First-principles data

Ta<sub>2</sub>PtS<sub>6</sub> (space group C2/m) was studied in r2SCAN+rVV10, where its L* (CIELAB colour) equals 63, its CIELAB a* equals -2, its CIELAB b* equals 0.00 and its colour coordinate C* (CIELAB) equals 2. In<sub>4</sub>P<sub>6</sub>N<sub>12</sub>S (space group Cm) was studied in HSE, where its theoretical smallest direct gap equals 1.73 eV and its theoretical SOC-corrected band gap equals 1.52 eV. Within r2SCAN+U shifted to the HSE06 gap, RbYbCoO<sub>3</sub> (space group Cmcm) is found to have a refractive index along the a axis at 589 nm of 1.86, a refractive index along the b axis at 589 nm of 1.72 and a c-axis refractive index at 589 nm of 1.83. Within r²SCAN, K4ZnSi2O7 (space group P-1) is found to have a theoretical band gap of 3.4 eV. PdInTeO<sub>6</sub> (space group P4<sub>2</sub>nm) was studied in r²SCAN, where its magnetization M equals 0.1 Bohr magnetons per atom. C<sub>12</sub>H<sub>8</sub>Cl<sub>2</sub>O<sub>9</sub>Pb<sub>2</sub>S<sub>2</sub> (space group P-1) was studied in r2SCAN+rVV10 shifted to the HSE06 gap, where its threshold energy for direct absorption of 1 per micrometer equals 4.08 eV, its theoretical optical absorption onset relative to E<sub>g</sub> equals 0.05 eV, its threshold energy for direct absorption of 10 per micrometer equals 4.16 eV, its α<sub>direct</sub> at λ = 589 nm equals 0.00 per μm and its ideal solar cell efficiency for a 0.5 μm thick absorber with direct absorption only equals 0.0 %. Within r²SCAN, Y<sub>5</sub>Ir<sub>2</sub>Pb (space group I4/mcm) is found to have a C<sub>11</sub> of 99.3 GPa, a C<sub>12</sub> of 54.8 GPa, a C<sub>13</sub> of 52.3 GPa, a C<sub>33</sub> of 72.6 GPa, a C<sub>44</sub> of 25.4 GPa and a C<sub>66</sub> of 26.9 GPa. Within r²SCAN, Mg3NiPd2Ga3 (space group P-62m) (remark: metallic, and in good metals electrons carry most of the heat) is found to have a Pugh ratio (K/G) of 2.54, a longitudinal wave speed c<sub>L</sub> of 4.78 km s⁻¹, a transverse speed of sound of 2.43 km s⁻¹, an average sound velocity of 2.72 km s⁻¹, a Debye temperature T<sub>D</sub> of 324 K and a lower limit of lattice thermal conductivity of 0.86 W/(m K). Nb12Ga3Si (space group Pmmm) was studied in r²SCAN, where its silicon electric field gradient (V<sub>zz</sub>) equals -0.50 ×10²¹ V/m² and its quadrupole asymmetry parameter for silicon equals 0.47. Pd4AgBi (space group C2/m) was studied in r²SCAN, where its C<sub>11</sub> equals 191 GPa, its C<sub>12</sub> equals 131 GPa, its C<sub>13</sub> equals 108 GPa, its C<sub>22</sub> equals 173 GPa, its C<sub>23</sub> equals 123 GPa and its C<sub>33</sub> equals 179 GPa. Within r²SCAN, Sc5AsP4 (space group I4/m) is found to have a bare intraband plasma frequency ħω_p of 2.69 eV, a lowest plasmon energy ħω_pl of 0.64 eV, a width of the transparency window above the plasmon of 0.00 eV, a solar absorptance of an opaque sample of 58 %, a VLT (10 nm film) of 32 % and a width of the hyperbolic frequency range of 0.00 eV. Within r²SCAN, Tl3Sc2US6 (space group C2/m) is found to have an effective mass of conduction electrons along a direction inclined 19° to the reciprocal lattice vector a* of 1.0 m_0, an electron mass 19° off the c-axis of 1.1 m_0 and a m<sub>e</sub>* along b of 1.6 m_0.